Simulation summary

Within r2SCAN+rVV10 with HSE06 band edges, a ScNiSb (110)/ZnSnAs2 (110) junction is found to have a VBM of ScNiSb relative to ZnSnAs2 of 0.84 eV and a CBM of ScNiSb relative to ZnSnAs2 of 0.55 eV.

I-42d MgGeP2(110) on I-42d CuAlSe2(110) was studied in r2SCAN+rVV10 (remark: not checked against measurements), where its VBM of MgGeP2 relative to CuAlSe2 equals -0.40 eV and its CBM of MgGeP2 relative to CuAlSe2 equals -0.24 eV.

P-4m2 InGaAs2(100) [zincblende (110)] on I-42d CdGeAs2(110) was studied in hybrid DFT (HSE06) (remark: not checked against measurements), where its VBM of InGaAs2 relative to CdGeAs2 equals 0.02 eV and its CBM of InGaAs2 relative to CdGeAs2 equals 0.16 eV.

Within r2SCAN+rVV10 with HSE06 band edges, a CuInSe2 (110)/cubic CdS (110) junction is found to have a VBM of CuInSe2 relative to CdS of 1.14 eV. Experiment gives the interface of CdS with CuInSe2 a valence band offset of 0.8 eV (CuInSe2's edge is the higher, polycrystal, Cu-poor film surface, chemical bath deposited CdS, S/Se intermixing, photoelectron spectroscopy).

Within r2SCAN+rVV10 with HSE06 band edges, Fm-3m HfO2(110) on Ia-3 Dy2O3(110) (remark: 4f levels left out) is found to have a VBM of HfO2 relative to Dy2O3 of 0.64 eV and a CBM of HfO2 relative to Dy2O3 of 0.58 eV.

Within r2SCAN+rVV10 with HSE06 band edges, a Si2N2O (110)/MgGeAs2 (101) junction is found to have a VBM of Si2N2O relative to MgGeAs2 of -2.59 eV and a CBM of Si2N2O relative to MgGeAs2 of 2.55 eV.

Within r2SCAN+rVV10 with HSE06 band edges, P21/c Ca3WO6(010) on Cmc21 Bi2SiO5(110) is found to have a VBM of Ca3WO6 relative to Bi2SiO5 of -0.76 eV.

Within r2SCAN+rVV10 with HSE06 band edges, a SrO2 (001)/Cu2SiS3 (010) junction is found to have a VBM of SrO2 relative to Cu2SiS3 of -0.13 eV and a CBM of SrO2 relative to Cu2SiS3 of 2.07 eV.

F-43m ScAuSn(110) on Ibam Ba2ZnAs2(010) was studied in r2SCAN+rVV10 with HSE06 band edges, where its VBM of ScAuSn relative to Ba2ZnAs2 equals 1.09 eV and its CBM of ScAuSn relative to Ba2ZnAs2 equals 0.13 eV.

Within r2SCAN+rVV10 with HSE06 band edges, a PtP2 (100)/Ba2ZnN2 (001) junction is found to have a VBM of PtP2 relative to Ba2ZnN2 of 0.00 eV and a CBM of PtP2 relative to Ba2ZnN2 of 0.58 eV.

Pm-3m BaZrO3(100) on P63mc CdS(10-10) was studied in r2SCAN+rVV10 with HSE06 band edges, where its VBM of BaZrO3 relative to CdS equals -0.92 eV and its CBM of BaZrO3 relative to CdS equals 1.57 eV.

an InSb (110)/CdZnTe2 (100) [zincblende (110)] junction, lattice match 3 was studied in r2SCAN+rVV10 (remark: this method missed its lab check), where its VBM of InSb relative to CdZnTe2 equals 0.65 eV and its CBM of InSb relative to CdZnTe2 equals -0.58 eV.